formula; symmetry; system; method; remark; formation energy [eV atom⁻¹]
ScIrGa; P-62m; -; r2SCAN; -; -0.93
AgRh5Se8; F-43m; -; vdW-DF3-opt2; doubtful: it includes the strain energy of another functional's geometry; -0.34
ScBiTe3; R3m; ultrathin sheet, 1 layer thick; r2SCAN; doubtful: it includes the strain energy of another functional's geometry; -0.81
HfPdCu; P4/mmm; -; MACE-MPA-0 (machine-learned potential); -; -0.53